Simulation summary

Cu$_{2}$K$_{3}$CsP$_{2}$ (Pm), neutral missing Cs atom, 32-atom cell, chemical potentials of the pure elements; r²SCAN+D4 (remark: doubtful: it includes the strain energy of another functional's geometry); defect formation energy 0.94 eV
BiLaO$_{4}$ (P2$_{1}$/c); r²SCAN-L; calculated widest band gap in the vicinity of the Fermi level 1.808 eV; calculated gap between the highest occupied and lowest unoccupied levels 1.136 eV
NiMoB$_{2}$, (001)-oriented slab, ~13 Å thick, indexed on the ordered crystal's axes; rev-vdW-DF2; density of electronic states g(E) within roughly 0.2 eV on either side of the Fermi level 0.322 states/eV per atom
ScIn2Se4 (R-3m); r²SCAN+D3(BJ); cell parameter a 4.041 Å; unit-cell parameter c 40.72 Å; mass per unit volume 5.107 g cm⁻³; mean NN distance 2.644 Å; mean interlayer d-spacing 13.57 Å
Ag$_{5}$AuY$_{6}$(001) (P2/m), d$_{slab}$ = 22.8 Å; HSE; density of electronic states g(E) within roughly 0.2 eV on either side of the Fermi level 0.554 states/eV per atom
ZnRu$_{4}$Ti$_{3}$(11$\bar{2}$0) (R$\bar{3}$m), d$_{slab}$ = 4.3 Å; r²SCAN; density of electronic states g(E) within roughly 0.2 eV on either side of the Fermi level 1.040 states/eV per atom
In$_{7}$Te$_{10}$ (R32), Mo at the In position (site 1 of 3), 1 in every 14 substituted; r²SCAN (remark: doubtful: a missing or small moment may come from starting with too little spin, or none); avg. dopant–NN distance (4 neighbors) 2.645 Å
IrBa (R$\bar{3}$m); r²SCAN; calculated energy gap 0.00 eV
lutetium digermanate (C2/m), neutral missing Lu atom, 33-atom supercell; r²SCAN+rVV10; cell spin magnetic moment 3 μB; highest spin magnetic moment among all atomic sites 0.534 μB
Y2ZrAs3 (I4/mmm); r²SCAN; average volume per atom 23.0 A^3/atom
PtMnSe$_{2}$S$_{2}$ (P2/m); DFT-LDA (remark: not the ground state); calculated energy gap 0.00 eV
Sn$_{3}$Lu$_{4}$GeO$_{14}$ (R$\bar{3}$m); GGA-PBEsol; lowest photon energy hν with α ≥ 10 μm⁻¹ 4.445 eV; power reflection coefficient at 589 nm 14.18 %; refractive index at 589 nm 2.208; k at 589 nm 0.000; refractive index at 193 nm 2.834; k at 193 nm 1.011
YSbS$_{3}$ (P2$_{1}$/m); r²SCAN+SOC; hole conductivity effective mass (directional harmonic mean) 0.708 m₀
hexagonal delafossite CuScO$_{2}$, Ca at the Sc position, 1 in every 8 substituted; r²SCAN+D3(BJ); ΔE$_{sub}$ 3.03 eV
Al$_{3}$CuPd$_{4}$(110) (P4/mmm), d$_{slab}$ = 4.3 Å; HSE (remark: doubtful: it includes the strain energy of another functional's geometry); surface formation energy 1.36 J/m²
CaZrN2 (Imma); DFT-LDA; density of electronic states g(E) within roughly 0.4 eV on either side of the Fermi level 0.140 states/eV per atom
KBPO$_{4}$F (Cc), Ga at the B position, 1 in every 6 substituted; r²SCAN (remark: doubtful: the cell isn't fully relaxed); calculated widest band gap in the vicinity of the Fermi level 6.201 eV; calculated gap between the highest occupied and lowest unoccupied levels 6.201 eV
Ga$_{2}$Ni$_{5}$Pt$_{2}$(110) (C2/m), d$_{slab}$ = 13.5 Å; GGA-PBEsol; density of electronic states g(E) within roughly 0.2 eV on either side of the Fermi level 1.286 states/eV per atom
GaSeF (Pnnm), isolated sheet, number of layers: 1; rev-vdW-DF2; cleavage energy 0.33 J/m²
TaHf$_{2}$ScC$_{4}$ (P2/m); HSEsol; density of electronic states g(E) within roughly 0.4 eV on either side of the Fermi level 0.107 states/eV per atom
Y2Ir4RhB4 (Fmmm), C substituting for B, 8.33% C; BLYP (remark: doubtful: the average over energy may be far from the value at the Fermi level itself, and can even change the other way); density of electronic states g(E) within roughly 0.4 eV on either side of the Fermi level 0.305 states/eV per atom
CuBS$_{2}$ (I$\bar{4}$2d); MACE-MPA-0 (machine-learned potential); formation energy -0.35 eV/atom
NiPd2Zn3 (P4/mmm); SevenNet-0 (machine-learned potential) (remark: doubtful: it relaxed to a cell whose proportions differ from the given one's by over 8%); K$_{0}$ 135 GPa
VRu3, (111) film, about 9 Å thick; PBEsol+DMFT; largest long-lived d-shell local moment in the paramagnetic state 0.178 μB; largest unscreened (instantaneous) d-shell local moment 1.883 μB; quasiparticle mass renormalisation 1.215